DFT results

r2SCAN meta-GGA run on GeCu (space group P6_3/mmc) finished: electron-phonon resistivity at 300 K = 9.7 μΩ cm